Ge2BiSbTe4Se (space group Cm); PBE+rVV10L (remark: doubtful: it includes the strain energy of another functional's geometry); formation energy: -0.12 eV/atom
trigonal InCuSSe (space group P3m1), (11-20) surface, 4.0 Å thick film; PET-MAD-S 1.6 (machine-learned potential); surface energy: 0.30 J/m2
AlP, (110) film, about 10 Å thick; r²SCAN; ionization potential: 6.01 eV
orthorhombic BTO, Fe incorporated on the Ti sublattice, substituted fraction x = 1/6; GGA-PBE; lattice constant a: 3.979 Å; lattice constant b: 5.827 Å; lattice constant c: 5.827 Å; mean distance from the doped site to its 4 nearest neighbours: 1.913 Å; change in volume per atom: -0.369 %